Computed values

* V₅S₄ (I4/m, no. 87): PBEsol net moment 0.00 μB per atom
* Er₃Ca₂Te₆ (C2/m, no. 12): anisotropic Eliashberg theory in r2SCAN superconducting temperature by anisotropic Eliashberg theory in r2SCAN 0.0 K
* CaO: r2SCAN0 electronic permittivity 3.21, lowest optical vibration at Γ 297 cm⁻¹, highest vibration at Γ, with the longitudinal shift 587 cm⁻¹ [measured: electronic permittivity 3.28 (square of refractive index)]
* wurtzite-stannite ZnCu₂GeS₄ (Pmn2₁, no. 31), temperature: 600, bands: hse06, carriers: holes, doping: 19: strained cells' levels (r2SCAN, without spin-orbit coupling) holes' deformation potential 1.9 eV
* TaPd5 (Cmmm), (131) surface: r2SCAN surface energy 1.73 J/m²
* SiPN₃ (Pmn2₁, no. 31): r2SCAN density 3.01 g/cm³, energy above competing phases 61 meV/atom, cohesive energy 5.25 eV/atom
* W₃Ta₅ (P4/mmm, no. 123), (113) slab: r2SCAN+rVV10 surface energy 3.59 J/m²
* double perovskite UZnSr₂O₆: Boltzmann equation in r2SCAN share of the lattice thermal conductivity that is tunnelling between modes at 300 K by the Boltzmann equation in r2SCAN 20.81 %, ratio of the best direction's lattice thermal conductivity to the worst's at 300 K by the Boltzmann equation in r2SCAN 1.16, lattice thermal conductivity in its worst direction at 300 K by the Boltzmann equation in r2SCAN 2.38 W/(m K), mean width of the phonons, as a share of their frequency, in r2SCAN at 300 K 4.4 %, mean lattice thermal conductivity in r2SCAN at 300 K 2.57 W/(m K)
* TaFePt6 (P4/mmm): r2SCAN largest atomic moment 3.52 μB, magnetisation 0.40 T, size of the spin polarisation at Fermi level 41 %, lead of parallel spins over the best other order 19 meV per magnetic atom
* Zn₃TeO₆ (C2/c, no. 15): r2SCAN energy of formation -1.47 eV per atom
* Cd5OS4 (I-4m2): HSE06 calculated least direct gap 1.74 eV, calculated band gap with spin-orbit coupling 1.72 eV
* Zn₃Ho₂Ca (P4/mmm, no. 123): r2SCAN shear modulus 34 GPa, Young's modulus 85 GPa
* Sr₄As₂O (I4/mmm, no. 139): r2SCAN static permittivity 37.0
* TmPd2Si (Pnma): r2SCAN ratio of the second-greatest to the greatest of the three principal plasma energies 0.74, share of sunlight that a flat surface absorbs 47 %, transmittance of daylight through a film 10 nm thick 24 %, plasmonic quality −ε1/ε2 at 633 nm 0.00, reflectance at 633 nm 52 %, contrast of the reflectance between polarisations at 633 nm 9 points
* La₃CS₂ (Fddd, no. 70), (010) slab: r2SCAN surface energy 0.63 J/m²
* Sb₂AsS₂ (C2/m, no. 12): r2SCAN net moment 0.00 μB per atom
* AlHg₂AgTe₄ (I4̄2m, no. 121): r2SCAN+rVV10 lattice thermal conductivity along a at 300 K by the Boltzmann equation in r2SCAN 0.59 W/(m K), lattice thermal conductivity along b at 300 K by the Boltzmann equation in r2SCAN 0.59 W/(m K), lattice thermal conductivity along c at 300 K by the Boltzmann equation in r2SCAN 0.44 W/(m K), free path beyond which half of the heat is carried at 300 K by the Boltzmann equation in r2SCAN 14.2 nm, mean lattice thermal conductivity with one isotope of each element at 300 K by the Boltzmann equation in r2SCAN 0.54 W/(m K), share of the heat-carrying phonons' scattering that is by four-phonon collisions at 300 K by the Boltzmann equation in r2SCAN 41.0 %
* ordered Cs₀.₅K₀.₅AgTe (P3̄m1, no. 164): r2SCAN+rVV10 energy of formation -0.76 eV per atom
* RuTbCa₂O₆ (P2₁/c, no. 14): r2SCAN with the gap of HSE06, with independent particles film's extinction coefficient k at 365 nm 0.41, film's refractive index n at 365 nm 2.46
* GeAs₄Te₇ (P3̄m1, no. 164): G₀W₀@HSE06 with spin-orbit coupling inversion energy by G0W0 (negative if inverted) 0.41 eV, margin of the class by G0W0 0.41 eV
* TmPdAl (Pnma): linear response in r2SCAN electron-phonon coupling λ 0.32
* Sr2Sb (I4/mmm), (110) surface: r2SCAN+rVV10 surface energy 0.54 J/m²
* AlHf₄C₂ (Cmcm, no. 63): r2SCAN coherence length without defects in r2SCAN 3494 nm, London penetration depth without defects in r2SCAN 64 nm, product of λ and the phonons' mean square energy in r2SCAN 453 meV², logarithmic mean energy of the phonons that couple in r2SCAN 22.2 meV
* CdSb₂S₄ (C2/m, no. 12), (001) slab: r2SCAN surface energy 0.07 J/m²
* Sr4SnN4 (P-1), (-113) surface: r2SCAN+U ionization potential 2.58 eV
* ScZn2Ge (P4/mmm): r2SCAN density 6.30 g/cm³, energy above competing phases 40 meV/atom, states at Fermi level 0.26 per eV per atom
* Ca2SiB2O7 (P-421m): r2SCANh static permittivity 8.5
* Fe₂Ca₁₁N₁₀ (Cm, no. 8): r2SCAN (remark: the magnetic order is undecided) net moment 0.00 μB per atom
* Zn₂CdSe₃ (Cc, no. 9): strained cells' stresses (r2SCAN+rVV10) longitudinal modulus, as AMSET was given it 94 GPa
* Li2CuSn2 (I41/amd), (105) surface: r2SCAN+rVV10 surface energy 0.98 J/m²
* BeCu₂GeS₄ (I4̄, no. 82): HSE06 static permittivity 8.4
* Ga₄CdSb₄Se (R3m, no. 160): TASK calculated band gap 0.92 eV